Simulation summary

## MFM capacitor of tetragonal (P4mm) PbZr0.5Ti0.5O3 (001) with its TiN(001) top and bottom electrodes shorted, 17 cation planes thick, ending in (Zr,Ti)O2, ordered alloy, rock-salt TiN strained to fit the film, abrupt single-domain model, at the interface that the polarization points toward
r2SCAN+rVV10 results
remark: not checked against measurements; the electrode is strained by up to 5.5%
2D density of Zr(film)···Ti(electrode) close contacts: 12.6 per nm²
closest Zr(film)···Ti(electrode) contact: 2.92 Å
average length of interfacial contacts between Zr atoms of the film and Ti atoms of the electrode: 2.92 Å